Simulation summary

crystal  case  functional  nearest Cu neighbor distance of the C solute [Å]  Bader partial charge of the C impurity atom [e]  C solute Voronoi volume [Å3]
C solute atom at the [001] symmetric tilt Σ5 (210) grain boundary in face-centred cubic Cu  most stable site, one solute atom per 0.86 nm²  DFT-r2SCAN  2.04  -0.99  8.3